Compound	Symmetry	Method	CIELAB lightness L*	CIELAB a*	Yellowness (b*)	C*
Zn6Ce2Ge3	No. 189	r2SCAN meta-GGA	81	-1	0.00	1